Computed values

At the hybrid DFT (HSE06) level, the (1 1 0) surface plane of ordered Sn0.5Ge0.5O2 (I41md) (9.4 Å thick film) shows a VBM depth below vacuum of 9.3 eV.